formula	symmetry	functional	remark	alloy formation enthalpy from the P4/mbm parent compounds Hf₂Ni₂Sn and Hf₂Ni₂Al [meV/atom]
SnAlNi₄Hf₄	P4/m	DFT (PBE)	doubtful: the cell and its end members may not have kept one structure	-8.539